DFT results

We ran r2SCAN meta-GGA on the (11-20) face of C40 vanadium disilicide (P6222) and found that its surface formation energy is 2.22 J m-2.
We ran r²SCAN+rVV10 on the (11-20) face of Mn3SbAs (P3m1) and found that its surface formation energy is 0.78 J m-2.
We ran r2SCAN meta-GGA on the (001) face of KSb (potassium antimonide) (P21/c) and found that its surface formation energy is 0.19 J m-2.
When the (10-11) face of hafnium mononitride (HfN) (R-3m) is calculated with DFT (PBEsol), the surface formation energy is 2.38 J m-2.
We ran r2SCAN meta-GGA on the (31-1) surface of La2HfO5 (C2/c) and found that its surface formation energy is 1.09 J m-2.
When the (101) surface of Li3Mg2Ni2RuO8 (Cmm2) is calculated with r²SCAN+U (remark: may be polar), the surface formation energy is 1.17 J m-2.
When the (103) face of intermetallic Ta3Ni4Sn4 (I-42m) (spin-paired calculation) is calculated with r2SCAN meta-GGA, the surface formation energy is 1.87 J m-2.
We ran r2SCAN meta-GGA on the (031) face of CuZnGaSe2S (C222) and found that its surface formation energy is 0.48 J m-2.